Simulation summary

the reaction Pt(CH2)(CH3)2(Cp)* → Pt(CH3)2(Cp)* + CH2* on Pt(111) | optB88-vdW//rev-vdW-DF2 (remark: the same calculation in rev-vdW-DF2 missed its lab check; an adsorbate's ring lies on the surface, and has nearly left its metal) | activation energy from the adsorbed reactant: 0.30 eV
the gas-phase protolysis MoCp2Cl2 + HCl → MoCpCl3 + CpH | PBE0-D3(BJ)//ωB97X-D3(BJ) (remark: the same calculation in ωB97M-V missed its lab check on activation energies; part of the path wasn't followed, so the barrier may be higher) | TS enthalpy relative to isolated reactants (triplet surface, T = 298 K): 101.1 kJ mol⁻¹
gas-phase reaction Mg(C5Me5)2 → Mg(C5Me5) + C5Me5 | a collision-limit estimate on PBE0-D3(BJ) (remark: not checked against measurements) | log₁₀ of the upper-bound high-pressure-limit rate coefficient in s⁻¹ at 200 °C: -12.9 | log₁₀ of the upper-bound high-pressure-limit rate coefficient in s⁻¹ at 300 °C: -7.0 | log₁₀ of the upper-bound high-pressure-limit rate coefficient in s⁻¹ at 400 °C: -2.9
amorphous In-Ga-Zn oxide (In:Ga:Zn = 2:3:1), O atom (bonded to 2 In, 1 Ga and 1 Zn; 2.79 Å from the defect) at interstitial H (charge +1; as a hydroxyl; nearest metals Ga at 2.3 Å, Ga at 2.6 Å, In at 2.6 Å, In at 3.0 Å and Ga at 3.0 Å) | r²SCAN (remark: such values missed their lab check; a learned potential made the glass) | oxygen-17 quadrupolar coupling C_Q: 1.64 MHz | asymmetry ηQ of the quadrupole coupling tensor: 0.85
beta-Si3N4, (H_i–H_i) defect complex, net spin 1 μB at charge -1 and 0 μB at charge -2, in a metastable form at charge -2 | HISS (remark: one charge is never the lowest (negative U); the pair isn't bound at some charges) | generalized coordinate change ΔQ, charge states -1/-2: 2.50 amu^½ Å | largest atom displacement on changing charge state, -1/-2: 0.26 Å
amorphous SiO2 on an amorphous InGaZnO4 substrate (structural model 2), O atom (bonded to 2 Si at 1.72 to 1.73 Å and 1 In at 2.19 Å; 4.6 Å from the defect's centre; 0.3 Å into the amorphous SiO2 from the interface) at an O vacancy (charge +2; 2.9 Å into the amorphous SiO2 from the interface) in a stack | r2SCAN ΔSCF on HSE06 geometries (remark: atoms' shifts narrowly missed their lab check; one small model of the interface; includes a wider rearrangement of the stack; atoms move off their sites; includes this model's interface dipole; not converged with the cell's size) | ΔBE(O 1s) vs. the interior mean of defect-free amorphous InGaZnO4: 3.44 eV
single Cl-for-O substitution in an amorphous oxide with cation composition In:Ga:Zn = 3:2:1, at an O site originally bonded to Ga at 1.89 Å, Zn at 1.94 Å, In at 2.18 Å, In at 2.49 Å, Fermi level at the conduction band minimum, against ½Cl2 and ½O2 | HSE (remark: a learned potential made the glass; not checked against measurements; one site in one model; includes a lasting rearrangement of the glass) | formation energy at charge +1: 1.94 eV
NH3 adsorbed on the (111) surface of Rh precovered with 2.5 Me-amd per nm², 1.57 nm² cell, Me-amd: N,N'-dimethylacetamidinate | RPBE//rev-vdW-DF2 (remark: the same calculation in rev-vdW-DF2 missed its lab check on clean surfaces; the clean surface's cell may differ in width) | shift in adsorption energy vs. the clean surface (positive if weaker): 0.54 eV
wurtzite AlN (P63mc), Ti on Al's site next to Y on Al's site, charge +1, atom: Y with 5 N at 2.15 to 2.96 Å, part of the defect | HSE06 ΔSCF on r2SCAN geometries (remark: such values missed their lab check, which had only other elements) | Y 3d binding energy minus that of yttrium substituting for aluminum in charge state 0: 0.64 eV
metathesis reaction Pt(CH3)F5 + Al(CH3)3 → Pt(CH3)2F4 + Al(CH3)2F in the gas phase | ωB97M-V//ωB97X-D3(BJ) | tunneling factor κ from the Eckart model at 100 °C for the triplet pathway's highest transition state: 1 | tunneling factor κ from the Eckart model at 200 °C for the triplet pathway's highest transition state: 1 | tunneling factor κ from the Eckart model at 300 °C for the triplet pathway's highest transition state: 1 | tunneling factor κ from the Eckart model at 400 °C for the triplet pathway's highest transition state: 1
aluminum fluoride AlF3, struck F lattice atom, α-AlF3 structure, bonded to 2 Al, 176-atom cell at 0 K, kicked about 3° off [11-20], 39° from pointing at a bonded neighbour, on a line that passes 0.2 Å from the F atom 4.8 Å ahead, one trajectory after a recoil of 22.6 eV | RPBE on r2SCAN geometries (remark: not checked against measurements) | excess potential energy ΔE_pot over the pristine lattice at the trajectory's highest-energy snapshot: 17.85 eV
amorphous In-Zn mixed oxide with a molar In-to-Zn ratio of 2:1, O atom (of a hydroxyl; neighbours Zn at 2.13 Å (which has 5 O), In at 2.17 Å (6 O), In at 2.27 Å (6 O); H at 0.978 Å; 0.98 Å from the defect) at interstitial H (charge +1; as a hydroxyl; nearest metals Zn at 2.4 Å, In at 2.5 Å, Zn at 2.5 Å, In at 2.9 Å and Zn at 3.1 Å) | r2SCAN ΔSCF (remark: a learned potential made the glass; without the cell's charged background, about 0.2 eV higher per unit of positive charge) | O 1s core-level binding energy shift relative to the O average in the defect-free film: 1.28 eV
first intermediate in the wet HF/H3O⁺ etch of SiGe, cleaving the Si-Ge bond of the cluster model SiH2(GeH3)-GeH3 in aqueous solution, 3 further explicit waters, etchant at 1 mol/L, its parts already together, associative path; at this point: adduct | ωB97M-V/SMD//B3LYP-D4 | Si-Ge Wiberg bond order (bond to the leaving group): 0.96 | partial charge on the central Si from IAO population analysis: 0.57 e | leaving Ge atom charge (IAO): 0.18 e | new-bond Si–F Wiberg index: 0.27
magnesium and titanium co-doped GaN, hexagonal BN-like polymorph with planarity enforced, 8.33% and 8.33% of cation sites respectively, clamped to the wurtzite phase's (0001) plane at 0% biaxial strain, one quasi-random Ga40Mg4Ti4N48 cell | r2SCAN+rVV10 (remark: not checked against measurements) | energy above the wurtzite film: 455.9 meV per formula unit
an O vacancy with added Cl near the interface of monoclinic HfO2(001) on amorphous SiO2, 0.7 Å into the monoclinic HfO2 from interface 1 | HSE (remark: one site in one model; the defect moves or rebonds away from this site; not checked against measurements) | detachment energy of chlorine as a free atom, with the charge state staying at +1: 2.89 eV | binding energy (positive if bound) relative to a free Cl atom (Fermi level at the VBM of monoclinic HfO2): -1.02 eV | binding energy (positive if bound) relative to a free Cl atom (Fermi level at mid-gap of monoclinic HfO2): 1.82 eV
rearranged, initially bare monoclinic HfO2(001) surface at an adsorbed HBr coverage of 11.4 nm⁻², removal of one surface atom as H2O(g), 1.05 nm² cell | rev-vdW-DF2//r2SCAN+rVV10 (remark: not checked against measurements; a rebuilt layer, which a real surface needn't reach; an upper bound) | energy of removal at the most favourable site found, using surface ligands where any are needed: 1.00 eV